Computed values

r2SCAN run on Si (space group Fd-3m, no. 227), [111] tensile test at a constant confining pressure of 8 GPa, other stresses relaxed, stress and strain measured from the hydrostatically compressed state finished: volume change at 15% tensile strain = 9.2 %, volume change at 17.5% tensile strain = 10.7 %, volume change at 20% tensile strain = 12.4 %, volume change at 22.5% tensile strain = 13.6 %, volume change at 25% tensile strain = 14.8 %, volume change at 27.5% tensile strain = 15.8 %
r2SCAN run on amorphous InGaZnO4 of low density (5.53 g/cm³), Zn atom (bonded to 4 O at 1.87 to 2.06 Å), defect-free, quenched sample 1 (remark: such values missed their lab check; a learned potential made the glass) finished: ⁶⁷Zn NMR quadrupolar coupling parameter C_Q = 22.5 MHz, EFG tensor asymmetry = 0.72
r2SCAN + defect scattering theory run on Al5Mo (space group R-3c, no. 167), Al-on-Mo antisite (remark: not checked against measurements) finished: Δρ_0,avg/c in the dilute limit = 68.3 μΩ cm per at.%, a-axis residual resistivity per atomic percent in the dilute limit = 71.6 μΩ cm per at.%, specific residual resistivity along the c axis (dilute limit) = 61.8 μΩ cm per at.%
r2SCAN with semicore states run on amorphous In-Ga-Zn oxide (In:Ga:Zn = 3:1:1), O atom (bonded to 2 In and 1 Ga at 1.84 to 2.16 Å), defect-free, quenched sample 4 (remark: such values missed their lab check; a learned potential made the glass) finished: C_Q(¹⁷O) = 4.80 MHz
r2SCAN with a full core hole run on amorphous oxide with a metal composition of In:Ga:Zn = 3:1:2, O atom (neighbours Ga at 1.91 Å (which has 4 O), In at 2.14 Å (5 O), In at 2.14 Å (5 O); 2.58 Å from the defect) at an O vacancy (charge +2; the missing O was bonded to 3 In; nearest metals In at 2.1 Å, In at 2.2 Å, In at 2.6 Å, In at 2.7 Å and Zn at 3.6 Å) (remark: such values missed their lab check; a learned potential made the glass) finished: O K-edge absorption onset shift relative to the same atom without the defect = -0.09 eV, shift of the intensity-weighted mean energy of the O K-edge absorption vs. the same atom with the defect absent = -0.16 eV
a mean-field microkinetic model on optB88-vdW//rev-vdW-DF2 (worse than guessing on published processes) run on thermal atomic layer deposition of Mo on the (110) face of molybdenum by alternating exposures to bis(η6-toluene)molybdenum(0) and CH3CH(CH3)OH, doses: 10 Pa for 2 s then 100 Pa for 10 s, with 5 s purges (remark: this model missed its lab check; the model has no sink for the precursor's carbon, so any that stays limits growth; no growth of Mo, with solid C favoured; that may be false, as this functional puts deposition too far uphill; not yet steady) finished: net number of Mo atoms deposited per unit area per cycle at 100 °C = 0.00 atoms/nm²
rev-vdW-DF2//r2SCAN+rVV10 run on amorphous SiO2 with 1.4 free OH per nm², etch step (*O)3SiF + HF(g) → (*O)2SiF2 + *OH (HF breaking the Si-O back bond), at the Si that starts bonded to F at 1.58, O at 1.62, O at 1.64 and O at 1.66 Å, whose 1.66 Å bond breaks, 1.45 nm² cell (remark: r2SCAN+rVV10 missed its lab check on barriers; one patch of a glass that a learned potential made; one site of one small amorphous model; the surface is metastable, as it has a lower form) finished: E_act (adsorbed reactants → TS) = 0.77 eV, transition-state energy relative to the separated reactants = 0.37 eV, reverse activation energy = 1.99 eV
r2SCAN+rVV10 run on monoclinic (P21/c) Hf0.5Zr0.5O2 with Al on 12.5% of the cation sites and Nb on 12.5% of the cation sites, stress-free, one quasi-random Hf12Zr12Al4Nb4O64 cell finished: density = 7.317 g/cc, effective polar-mode frequency = 340 1/cm
HSE06 ΔSCF on r2SCAN+rVV10 geometries run on surface-hydroxylated m-HfO2(-111) (2.3 OH_t and 2.3 OH_br per nm²), C atom (bonded to 2 H, C and P) of intact adsorbed BuPO3H2, coverage = 0.76/nm2 (remark: not checked against measurements; at best metastable, as a reacted form is lower) finished: core-level C 1s binding-energy shift (relative to C bonded to 2 H, C and P in gaseous BuPO3H2) = -0.63 eV
CCSD(T)//PBE0-D3(BJ) run on gas-phase reaction Li(dmap) + H2O → Li(OH) + Hdmap, dmap: 1-dimethylamino-2-propoxo (remark: not checked against measurements; the saddle lies below the separated products; the reactants first form a complex; the barrier from the reactants' complex may be much higher) finished: Δ‡H (one step, 298 K, from separated reactants) = -84.8 kJ mol⁻¹
transition-state theory on HSE06-D3(BJ)//r2SCAN+rVV10 run on amorphous TiO2 with 4.1 OH per nm², bis(ethylcyclopentadienyl)ruthenium adsorbed on a full inhibitor layer of bis(dimethylamino)dimethylsilane (bound by SiMe2(NMe2)2 + H* → SiC4H12N* + C2H7N; 2.0 per nm²), 1.46 nm² cell (remark: not checked against measurements; one patch of a glass that a learned potential made; with estimated vibrations) finished: Arrhenius E_des for intact molecular desorption at 250 °C = 0.78 eV, log10 of the rate coefficient for molecular desorption in s⁻¹ at 150 °C = 8.9, log10 of the rate coefficient for molecular desorption in s⁻¹ at 250 °C = 10.7, log10 of the rate coefficient for molecular desorption in s⁻¹ at 350 °C = 11.9
HSE06 on r2SCAN geometries run on a-InGaO (In:Ga = 3:1), In atom (bonded to 4 O; to 5 O without the defect; 3.24 Å from the defect) at interstitial H (charge +1; as a hydroxyl; nearest metals In at 2.4 Å, Ga at 2.7 Å, In at 2.7 Å, In at 2.8 Å and In at 2.9 Å) (remark: such values missed their lab check, which had only other elements; a learned potential made the glass; the sign means little, as η is near 1) finished: ¹¹⁵In NMR quadrupolar coupling parameter C_Q = -263 MHz
HSE06 on r2SCAN geometries run on a-InZnO (In:Zn = 1:1), O atom (neighbours Zn at 1.98 Å (which has 4 O), Zn at 2.02 Å (3 O), Zn at 2.02 Å (4 O), In at 2.17 Å (6 O); 2.92 Å from the defect) at an O vacancy (charge +1; the missing O was bonded to 1 In and 2 Zn; nearest metals Zn at 1.7 Å, Zn at 2.0 Å, In at 2.4 Å, In at 3.4 Å and Zn at 3.6 Å) (remark: a learned potential made the glass; the structure isn't a minimum in HSE06; it may ionize in a larger cell; this form is never the stable one in HSE06) finished: local s spin magnetization inside the PAW sphere = 0.004 electrons, p-projected spin density integrated over the atomic PAW sphere = 0.026 electrons
RPBE on r2SCAN geometries run on Ta (space group Im-3m), Mo migration by the vacancy mechanism, on Ta's site, paired with a vacancy of Ta (remark: the same calculation in r2SCAN missed its lab check on differences between solutes) finished: Q with thermal equilibrium vacancies = 4.06 eV, extrinsic diffusion activation energy (fixed vacancy concentration) = 1.11 eV
r2SCAN+rVV10 run on parallel-stacked bilayer MoSi2N4 (AbBcBbA BcCaCcB), stacking read from the bottom up, capitals denote anions, perpendicular displacement field D/ε0, positive from bottom to top, ions clamped, steps taken as upper minus lower vacuum with the bare field's potential drop subtracted (remark: not checked against measurements) finished: dipole potential step at E_ext = 2 V/nm = 3208.2 mV
r2SCAN with a full core hole run on amorphous oxide with a metal composition of In:Ga:Zn = 1:2:1, O atom (neighbours Zn at 1.87 Å (which has 3 O), Ga at 1.88 Å (5 O), Zn at 2.09 Å (4 O), In at 2.36 Å (6 O); 2.41 Å from the defect) at an O vacancy (charge +2; the missing O was bonded to 1 Ga and 3 Zn; nearest metals Zn at 2.2 Å, Zn at 2.4 Å, Ga at 2.7 Å, Zn at 2.9 Å and In at 3.5 Å), smeared by 1 eV, energy axis anchored to the peak position measured for ZnO (remark: such values missed their lab check; a learned potential made the glass) finished: O K-edge absorption onset at a cross section of 0.25 Mb = 532.41 eV, spectral centroid E_c of the oxygen K-edge absorption in the range 528 to 548 eV = 538.84 eV, photon energy of the 1st of 3 absorption maxima at the oxygen K edge = 535.5 eV, position of the 2nd of 3 oxygen K-edge absorption peaks = 539.4 eV, E_peak (O K-edge absorption, peak 3 of 3) = 543.5 eV
r2SCAN run on MoSi2 (space group I4/mmm), Cu on Mo's site, rich limits set by the pure elements or spontaneous vacancies, ignoring other compounds (remark: not checked against measurements; may not be converged with the cell's size) finished: solution energy of Cu under Mo-rich conditions, relative to bulk Cu = 3.47 eV, solution energy of Cu under Si-rich conditions, relative to bulk Cu = 2.06 eV
r2SCAN+rVV10 run on a free-standing (112) film of 8 cation layers cut from tetragonal (P42/nmc) Hf0.5Zr0.5O2, indexed on a 3.6 × 3.6 × 5.2 Å cell, Hf and Zr in alternate planes, with 1 × (O replaced by 2 Cl) on each face per 37 Å² cell (remark: not checked against measurements; the film left that phase as it relaxed, and what it became depends on the search) finished: slab excess energy over the bulk crystal and isolated HCl and H2O at 0 K, divided by the combined area of both faces = 0.545 J/m2, ΔE vs. bulk m-phase (P21/c) and free HCl and H2O at 0 K = 250.9 meV per cation, absolute vacuum-level difference between the two surfaces = 0.00 eV
rev-vdW-DF2 on r2SCAN+rVV10 geometries run on Li/1H-MoS2 free-standing monolayer with two adjacent top-face S monovacancies (one Li atom) (remark: not checked against measurements) finished: out-of-plane diffusion barrier across the sheet from the top side, from the landing site = 4.56 eV, E_a for penetration of the sheet from below, from the landing site = 4.55 eV
harmonic transition-state theory on RPBE//rev-vdW-DF2 run on the reaction Ir(cyclo[C(CH2)CHCHCHCH])(cod)* → Ir(cod)* + cyclo[C(CH2)CHCHCHCH]* on Ir(211), cod: 1,5-cyclooctadiene finished: log10(k_f/s⁻¹) at 200 °C = 10.9, log10(k_f/s⁻¹) at 300 °C = 11.3, log10(k_f/s⁻¹) at 400 °C = 11.6, log₁₀(k_−1/s⁻¹), reverse step, per site with θ = 1 for each reacting adsorbate, T = 300 °C = -3.9
DD-r2SCAN run on wurtzite ZnO (space group P6_3mc, no. 186), Zn vacancy, spin magnetic moments of 1 and 0 μB in charge states -1 and -2, respectively finished: configuration coordinate displacement ΔQ for the -1/-2 transition = 2.58 amu^½ Å, largest shift in atomic position between the relaxed -1 and -2 charge states = 0.17 Å
r2SCAN run on alpha-Al2O3 (space group R-3c), C on Al's site next to Ga on Al's site, charge +1, atom: O with 1 C at 1.30 Å and 1 Al at 2.00 Å, 1.3 Å from the defect finished: ground-state Bader charge of O = -1.37 e, shift in the QTAIM atomic charge of O from its value in the defect-free crystal = 0.31 e
transition-state theory with Eckart tunneling on PBE0-D3(BJ)//ωB97X-D3(BJ) run on the gas-phase oxidative addition Rh(acac)(CO) + H2O → RhH(acac)(OH)(CO), acac: acetylacetonate (remark: the same calculation in ωB97M-V missed its lab check on rates; may be far slower at low pressure) finished: common logarithm of the high-pressure limiting rate coefficient in cm³ molecule⁻¹ s⁻¹ at 100 °C = -15.5, common logarithm of the high-pressure limiting rate coefficient in cm³ molecule⁻¹ s⁻¹ at 200 °C = -15.1, common logarithm of the high-pressure limiting rate coefficient in cm³ molecule⁻¹ s⁻¹ at 300 °C = -14.8, common logarithm of the high-pressure limiting rate coefficient in cm³ molecule⁻¹ s⁻¹ at 400 °C = -14.6
r2SCAN+rVV10 run on bare W(110), reaction Si(nPr)Cl3 → SiC3H7Cl* + Cl* + Cl* (in which further bonds part too; Si(nPr)Cl3 = trichloro(propyl)silane), 1.13 nm² cell (remark: this method missed its lab check on barriers; a lower path may exist) finished: surface reaction barrier starting from the adsorbed state = 0.36 eV, transition-state energy relative to the separated reactants = -0.64 eV